Crystal; Space group; System; Functional; Remark; Result
aluminum oxide; No. 167; α-Al2O3 structure type, uniaxial deformation normal to the (10-10) plane, no Poisson relaxation; RPBE; -; "true stress at 1.2% tensile strain 4.92 GPa; true stress at 3% tensile strain 11.6 GPa; true stress at 6% tensile strain 20.8 GPa; true stress at 9% tensile strain 27.2 GPa; true stress at 12% tensile strain 30.0 GPa; true stress at 13.5% tensile strain 29.7 GPa"
molybdenum; No. 229; tensile axis ∥ [211], all other σij = 0; RPBE; -; "true stress at 1% tensile strain 2.67 GPa; true stress at 2.5% tensile strain 6.41 GPa; true stress at 5% tensile strain 11.8 GPa; true stress at 7.5% tensile strain 16.2 GPa; true stress at 10% tensile strain 19.6 GPa; true stress at 12.5% tensile strain 22.0 GPa"
silicon; No. 227; tensile axis ∥ [111], all other σij = 0; DFT (PBEsol); -; "true stress at 15% tensile strain 19.5 GPa; true stress at 17.5% tensile strain 20.3 GPa; true stress at 20% tensile strain 20.3 GPa; true stress at 22.5% tensile strain 19.8 GPa"
Al; Fm-3m; under a constant hydrostatic pressure of 8 GPa, in tension along [100], other stresses relaxed, stress and strain counted from the hydrostatic state; RPBE; past the first instability in r2SCAN; "true stress at 17.5% tensile strain 13.7 GPa; true stress at 20% tensile strain 15.1 GPa; true stress at 22.5% tensile strain 16.3 GPa; true stress at 25% tensile strain 17.3 GPa; true stress at 27.5% tensile strain 18.1 GPa; true stress at 30% tensile strain 18.7 GPa"
GaAs; F-43m; ordered alloy with Mg on 1 of 8 Ga sites, neutral Ga7MgAs8 cell of symmetry F-43m, in tension along [111], other stresses relaxed; RPBE; -; "true stress at 12.9% tensile strain 8.29 GPa; true stress at 13.3% tensile strain 8.35 GPa; true stress at 13.8% tensile strain 8.31 GPa; true stress at 14.4% tensile strain 8.16 GPa; true stress at 15% tensile strain 7.77 GPa"
cobalt disilicide; No. 225; fluorite-type structure, in uniaxial strain normal to (111), lateral lattice held; RPBE; -; "true stress at 1.2% tensile strain 3.28 GPa; true stress at 3% tensile strain 7.67 GPa; true stress at 6% tensile strain 13.1 GPa; true stress at 9% tensile strain 15.6 GPa; true stress at 12% tensile strain 17.8 GPa; true stress at 15% tensile strain 21.3 GPa"
titanium mononitride; No. 225; tensile axis ∥ [210], all other σij = 0; DFT (PBEsol); -; "true stress at 1% tensile strain 5.03 GPa; true stress at 2.5% tensile strain 11.8 GPa; true stress at 5% tensile strain 21.3 GPa; true stress at 7.5% tensile strain 28.9 GPa; true stress at 10% tensile strain 34.2 GPa"
aluminum nitride; No. 186; ordered alloy formed by replacing 1 out of every 6 Al atoms with B, wurtzite, charge-neutral Al₅BN₆ supercell, space group P31m, uniaxial tension along [0001], other stress components relaxed; DFT (r2SCAN); -; "true stress at 1% tensile strain 3.82 GPa; true stress at 2.5% tensile strain 9.68 GPa; true stress at 5% tensile strain 19.0 GPa; true stress at 6.2% tensile strain 23.1 GPa; true stress at 7.5% tensile strain 26.6 GPa; true stress at 8.1% tensile strain 27.9 GPa"
gallium(III) nitride; No. 186; ordered alloy formed by replacing 1 out of every 6 Ga atoms with Sc, wurtzite, charge-neutral Ga₅ScN₆ supercell, space group P31m, uniaxial tension along [0001], other stress components relaxed; RPBE; -; "true stress at 13.8% tensile strain 22.8 GPa; true stress at 15% tensile strain 20.2 GPa"
ruthenium metal; No. 194; uniaxial strain ⊥ (11-20), zero transverse strain; RPBE; -; "true stress at 1.2% tensile strain 6.07 GPa; true stress at 3% tensile strain 13.9 GPa; true stress at 6% tensile strain 24.2 GPa; true stress at 9% tensile strain 31.4 GPa"
gallium(III) oxide; No. 12; β-Ga2O3 type, a > c > b, monoclinic angle 104°, [101] tension, other stress components relaxed; RPBE; -; "true stress at 1% tensile strain 1.17 GPa; true stress at 2.5% tensile strain 2.77 GPa; true stress at 5% tensile strain 5.25 GPa; true stress at 6.2% tensile strain 6.22 GPa; true stress at 7.5% tensile strain 6.99 GPa; true stress at 8.3% tensile strain 7.13 GPa"
indium(III) arsenide; No. 216; tensile axis ∥ [110], all other σij = 0; RPBE; -; "true stress at 15% tensile strain 6.56 GPa; true stress at 17.5% tensile strain 7.09 GPa; true stress at 20% tensile strain 7.47 GPa; true stress at 22.5% tensile strain 7.72 GPa; true stress at 25% tensile strain 7.87 GPa; true stress at 27.5% tensile strain 7.87 GPa"